First-principles data

Within r²SCAN, the nearest metal to an H on metal at interstitial H (charge -1) in amorphous InGaZnO4 (remark: such values missed their lab check; a learned potential made the glass; some sites include a lasting rearrangement of the glass; most sites probably have a lower form) is found to have a size of the quadrupole coupling C_Q of ⁶⁷Zn (mean over 30 sites where that is Zn) of 19.7 MHz, a size of the quadrupole coupling C_Q of ⁶⁷Zn (lowest of 30 sites where that is Zn) of 9.5 MHz, a size of the quadrupole coupling C_Q of ⁶⁷Zn (highest of 30 sites where that is Zn) of 35.2 MHz, a scatter (1σ) of the size of the quadrupole coupling C_Q of ⁶⁷Zn (over 30 sites where that is Zn) of 6.6 MHz, a size of the quadrupole coupling C_Q of ⁶⁷Zn (mean over the 18 sites where it's bonded to 3 O and 1 H) of 21.3 MHz and a size of the quadrupole coupling C_Q of ⁶⁷Zn (mean over the 12 sites where it's bonded to 4 O and 1 H) of 17.3 MHz.